Computed values

1. YScN2 (C2), +2% biaxial strain in the (010) plane, other dimensions held: PBEsol E(ε) − E(0) 13.78 meV per atom, mean in-plane normal stress in the tension-positive convention 8.490 GPa
2. La2Pt3ZnSn4 (P-4m2), +3% equibiaxial strain in (001), other strain components zero: r2SCAN (remark: doubtful) E(ε) − E(0) 25.52 meV per atom
3. TiSb3P (Pm), +3% axial strain along [010] at fixed cross-section: PBEsol (remark: doubtful) E(ε) − E(0) 6.830 meV per atom
4. CsIn3 (I-4m2), uniaxial [001] strain of -1%: r2SCAN E(ε) − E(0) 0.642 meV per atom, σ_uniaxial (tensile > 0) -0.548 GPa
5. Ti2FeIr2CuGa2 (P-4m2), -1.5% equibiaxial strain in (001), other strain components zero: r2SCAN (remark: doubtful) E(ε) − E(0) 8.853 meV per atom, mean in-plane normal stress in the tension-positive convention -6.937 GPa
6. HfN (P-62m), +3% biaxial strain in the (0001) plane, other dimensions held: SevenNet-l3i5 (machine-learned potential) E(ε) − E(0) 37.22 meV per atom, mean in-plane normal stress in the tension-positive convention 14.42 GPa
7. ordered GeSe0.25Te0.75 (Cm), -3.6% equibiaxial strain in (001), other strain components zero: r2SCAN E(ε) − E(0) 19.77 meV per atom, mean in-plane normal stress in the tension-positive convention -3.450 GPa
8. ordered Ba0.375Sr0.625TiO3 (P4/mmm), +3% equibiaxial strain in (110), other strain components zero: rigid-ion Morse (force field) E(ε) − E(0) 25.75 meV per atom, mean in-plane normal stress in the tension-positive convention 10.35 GPa
9. MgBe3Se4 (P-43m), +3% biaxial strain in the (001) plane: PET-OMat-S (machine-learned potential) E(ε) − E(0) 10.52 meV per atom, mean in-plane normal stress in the tension-positive convention 2.768 GPa
10. TlCuO2 (P6_3/mmc), -1.5% (0001) biaxial strain: SevenNet-l3i5 (machine-learned potential) E(ε) − E(0) 2.886 meV per atom, mean in-plane normal stress in the tension-positive convention -1.965 GPa
11. SnIBr2 (C2/m), -2% (001) biaxial strain: rev-vdW-DF2 E(ε) − E(0) 2.552 meV per atom, mean in-plane normal stress in the tension-positive convention -0.461 GPa
12. LaCr2Si2 (I4/mmm), +1.6% axial strain along [110] at fixed cross-section: MACE-MPA-0 (machine-learned potential) E(ε) − E(0) 2.074 meV per atom, σ_uniaxial (tensile > 0) 2.295 GPa
13. Y4LuP5 (I4/m), +2% (001) biaxial strain: PET-OMat-S (machine-learned potential) E(ε) − E(0) 11.28 meV per atom, mean in-plane normal stress in the tension-positive convention 3.823 GPa
14. GaBP2 (P3m1), -1.6% biaxial strain in the (11-20) plane: LDA E(ε) − E(0) 6.332 meV per atom, mean in-plane normal stress in the tension-positive convention -4.347 GPa
15. NaBaLaBr6 (P3), -0.5% biaxial strain in the (0001) plane: PET-MAD-S 1.6 (machine-learned potential) E(ε) − E(0) 0.208 meV per atom, mean in-plane normal stress in the tension-positive convention -0.218 GPa
16. NbPt3 (Pmmn), +0.5% (001) biaxial strain: PET-OMAD-S (machine-learned potential) E(ε) − E(0) 0.995 meV per atom, mean in-plane normal stress in the tension-positive convention 2.058 GPa
17. Mg2TiSiN4 (Pmn2_1), +1% (001) biaxial strain: PET-MAD-S 1.6 (machine-learned potential) E(ε) − E(0) 1.915 meV per atom, mean in-plane normal stress in the tension-positive convention 2.635 GPa
18. YScCu2O4 (P-3m1), -3.6% (0001) biaxial strain: r2SCAN E(ε) − E(0) 26.27 meV per atom, mean in-plane normal stress in the tension-positive convention -8.371 GPa
19. Pb3Te2Br2 (C2/m), +1.5% biaxial strain in the (001) plane, other dimensions held: PET-MAD-S 1.6 (machine-learned potential) E(ε) − E(0) 2.408 meV per atom, mean in-plane normal stress in the tension-positive convention 0.652 GPa
20. ordered Mg0.5Zn0.5O (P3m1), uniaxial [11-20] strain of +1.5%: rigid-ion Morse (force field) E(ε) − E(0) 0.721 meV per atom, σ_uniaxial (tensile > 0) 1.266 GPa
21. Pd5CuCd4 (P4/mmm), +4.5% uniaxial strain along [110], other dimensions held: PET-OMAD-S (machine-learned potential) E(ε) − E(0) 17.91 meV per atom, σ_uniaxial (tensile > 0) 7.683 GPa
22. Ta5Cr4 (I4/mmm), -3% equibiaxial strain in (110), other strain components zero: SevenNet-l3i5 (machine-learned potential) E(ε) − E(0) 40.36 meV per atom, mean in-plane normal stress in the tension-positive convention -15.25 GPa
23. AuIn2 (Pnma), -2% (010) biaxial strain: PET-MAD-S 1.6 (machine-learned potential) E(ε) − E(0) 4.153 meV per atom, mean in-plane normal stress in the tension-positive convention -1.437 GPa
24. Mg5Zr4 (I4/mmm), +2% biaxial strain in the (110) plane, other dimensions held: MACE-MPA-0 (machine-learned potential) E(ε) − E(0) 6.363 meV per atom, mean in-plane normal stress in the tension-positive convention 2.159 GPa